{"compound": "Sn₄Ge₁₁Si", "space_group": "P3m1", "system": "Sb(Sn) (site 3 of 4), site fraction 1/12", "method": "DFT-HSE06", "electronic density of states near the Fermi level (within about 0.4 eV) [states/eV per atom]": 0.160}
{"compound": "La4SiAs2Se", "space_group": "P2/m", "method": "DFT-r2SCAN", "remark": "doubtful: the average over energy may be far from the value at the Fermi level itself, and can even change the other way", "electronic density of states near the Fermi level (within about 0.4 eV) [states/eV per atom]": 0.257}
{"compound": "Al₃Ru₄Mo", "space_group": "P4/mmm", "method": "DFT-PBEsol", "electronic density of states near the Fermi level (within about 0.4 eV) [states/eV per atom]": 0.447}
{"compound": "AlB2-type vanadium diboride", "space_group": "P6/mmm", "method": "DFT (LDA)", "electronic density of states near the Fermi level (within about 0.4 eV) [states/eV per atom]": 0.376}
{"compound": "Ni₇Pt₂Ca₃", "space_group": "R-3m", "method": "DFT-PBEsol", "electronic density of states near the Fermi level (within about 0.4 eV) [states/eV per atom]": 1.050, "spin polarization near EF [%]": -18.33, "largest local magnetic moment (spin contribution) [μB]": 0.303}
{"compound": "AlCuPtY₃Mg₃", "space_group": "P3", "method": "optB88-vdW", "electronic density of states near the Fermi level (within about 0.4 eV) [states/eV per atom]": 0.699}
{"compound": "Co₃FeSc₄", "space_group": "I4/mmm", "method": "r2SCAN+rVV10", "electronic density of states near the Fermi level (within about 0.4 eV) [states/eV per atom]": 0.521}
{"compound": "ScHf2Pt2", "space_group": "P4/mbm", "system": "neutral Sc vacancy, 30-atom cell", "method": "vdW-DF2", "electronic density of states near the Fermi level (within about 0.4 eV) [states/eV per atom]": 0.892}
{"compound": "InCuPtHf", "space_group": "F-43m", "system": "neutral Bᵢ, 32-atom supercell", "method": "DFT-PBEsol", "electronic density of states near the Fermi level (within about 0.4 eV) [states/eV per atom]": 0.365}
{"compound": "SnNiFeO₄", "space_group": "Imma", "system": "Cu(Fe), site fraction 1/4", "method": "optPBE-vdW", "remark": "doubtful: the average over energy may be far from the value at the Fermi level itself, and can even change the other way", "electronic density of states near the Fermi level (within about 0.4 eV) [states/eV per atom]": 0.391}
{"compound": "1T-titanium disulfide", "method": "rev-vdW-DF2", "electronic density of states near the Fermi level (within about 0.4 eV) [states/eV per atom]": 0.251}
{"compound": "Rh6Al2B", "space_group": "Fm-3m", "system": "Sn substituting for Al, 1 in 8", "method": "optB88-vdW", "electronic density of states near the Fermi level (within about 0.4 eV) [states/eV per atom]": 0.735}
{"compound": "Al₃Ga₃N₄P₂", "space_group": "P3m1", "system": "S(N) (site 3 of 4), site fraction 1/12", "method": "optPBE-vdW", "electronic density of states near the Fermi level (within about 0.4 eV) [states/eV per atom]": 0.119}
{"compound": "AlRu₄Hf₃", "space_group": "R-3m", "system": "W(Hf) (14-fold site), site fraction 1/12", "method": "DFT-r2SCAN", "electronic density of states near the Fermi level (within about 0.4 eV) [states/eV per atom]": 0.281}
{"compound": "AlCoTi", "space_group": "P6₃/mmc", "system": "Ga(Al) (site 1 of 2), site fraction 1/12", "method": "HISS", "remark": "doubtful: the average over energy may be far from the value at the Fermi level itself, and can even change the other way", "electronic density of states near the Fermi level (within about 0.4 eV) [states/eV per atom]": 0.175}
{"compound": "InAuY", "space_group": "P31m", "system": "neutral In(Y), 27-atom supercell", "method": "r2SCAN+SOC", "electronic density of states near the Fermi level (within about 0.4 eV) [states/eV per atom]": 0.391}